Calculated properties

crystal; space group; system; theory; result
TaNbCN; P3m1, #156; -; PBE; "a 3.035 Å; lattice parameter c 5.497 Å; mass density 11.35 g/cm^3; mean distance to the closest neighbouring atom 2.216 Å; minimum first-shell distance around C 2.205 Å; maximum first-shell C–neighbour separation r_max 2.209 Å"
Mn₆IrFeN₂; Fm3̄m, #225; -; SevenNet-l3i5 (machine-learned potential); "Voigt–Reuss–Hill shear modulus 26.94 GPa; Young's modulus (Voigt–Reuss–Hill average) 75.56 GPa; elastic stiffness c11 143.8 GPa; elastic stiffness c12 122.0 GPa; elastic stiffness c44 48.56 GPa"
ordered Sr₀.₅Ca₀.₅Cd₂Sb₂; C2/m, #12; -; r²SCAN; calculated E_g 0.42 eV
zinc-blende AlP; F-43m; -; PBE; volume per atom 20.9 Å^3/atom
ordered Na₀.₅Li₀.₅NbO₃; R3, #146; +1.6% equibiaxial strain in (112̄0), other strain components zero; PBE; "mean distance to the closest neighbouring atom 1.957 Å; minimum first-shell distance around Na 2.374 Å; maximum first-shell Na–neighbour separation r_max 2.554 Å"
CdSnSiGeO₇; P1, #1; biaxially strained by +1% in the (001) plane; PBE; "maximum first-shell O–neighbour separation r_max 1.786 Å; strain component in the direction normal to (001) -1.110 %"
Ca₂NBr (calcium nitride bromide); R3̄m, #166; biaxially strained by +0.75% in the (0001) plane; LDA; calculated minimum vertical band gap 2.389 eV
TaWN2; P3m1; -1% uniaxial strain along [0001]; PBE; "N(E) within ~0.2 eV of E_F 0.736 states/eV per atom; avg. Fermi velocity v_F 2.875 10⁵ m/s; total energy per atom referenced to zero strain 1.045 meV atom⁻¹; applied uniaxial stress (σ > 0 for tension) -2.874 GPa"